DFT results

With r²SCAN+rVV10, we obtain for the reaction Te-O + H2O → Te-OH + H-O of one molecule with one Te-O bond in non-crystalline TeO2 (precursor state, intact molecule beside a representative 1.86 Å bond in a 156° Te–O–Te bridge, target Te bound to 4 O, departing O to 2 Te) (remark: a learned potential made the glass) a q_Bader(attacked Te) of 2.36 e, a Bader charge q(O) of the leaving atom of -1.22 e, a net atomic charge of the molecule's O from Bader analysis of -1.34 e and an atoms-in-molecules (AIM) net charge of the transferred hydrogen of 0.65 e.